We ran r2SCAN+D4 on Hg3Al2Cl8 (P-1) and found that its density is 4.41 g/cm³ and its energy above competing phases is -10 meV/atom.
When Na4LiTe3 (I4/mcm) is calculated with r2SCAN+rVV10, the density is 3.82 g/cm³, the energy above competing phases is 17 meV/atom, the cohesive energy is 2.75 eV/atom and the states at Fermi level is 0.18 per eV per atom.
When NbOsB (Pnma) is calculated with DFT (PBE), the density is 12.90 g/cm³, the energy above competing phases is 122 meV/atom, the cohesive energy is 7.63 eV/atom and the states at Fermi level is 0.49 per eV per atom.
We ran r2SCAN+rVV10 on SnF4 (I41/amd) and found that its density is 5.59 g/cm³, its energy above competing phases is -561 meV/atom and its cohesive energy is 4.08 eV/atom. In experiments on SnF4 (I4/mmm), the density is 4.78 g/cm³ (292 K) and the cohesive energy is 3.69 eV per atom (heats of formation).
When NiO2 (R-3m) is calculated with r2SCAN+rVV10, the density is 5.17 g/cm³ and the cohesive energy is 4.46 eV/atom.
When K2Co(SeO3)2 (C2/m) is calculated with r2SCAN+U, the density is 3.47 g/cm³ and the energy above competing phases is 112 meV/atom.
When YCu2 (P6/mmm) is calculated with DFT (PBE), the density is 6.44 g/cm³, the cohesive energy is 4.01 eV/atom and the states at Fermi level is 0.55 per eV per atom.
We ran r2SCAN+rVV10 on NaInTe2 (R-3m) and found that its density is 5.49 g/cm³, its energy above competing phases is 33 meV/atom and its cohesive energy is 2.89 eV/atom.
We ran r2SCAN+rVV10 on Tl2BaSnTe4 (I-42m) and found that its density is 6.95 g/cm³ and its cohesive energy is 3.32 eV/atom.
When MnCoGa2 (I4/mmm) is calculated with DFT (PBE), the density is 8.17 g/cm³, the energy above competing phases is 71 meV/atom, the cohesive energy is 3.67 eV/atom and the states at Fermi level is 0.79 per eV per atom.
We ran r2SCAN meta-GGA on BaLa4Bi4Te (I4/mmm) and found that its density is 7.20 g/cm³, its energy above competing phases is 37 meV/atom, its cohesive energy is 4.35 eV/atom and its states at Fermi level is 0.023 per eV per atom.
When CsTaTe3 (P63mc) is calculated with r2SCAN meta-GGA, the density is 6.19 g/cm³, the cohesive energy is 3.84 eV/atom and the states at Fermi level is 0.35 per eV per atom.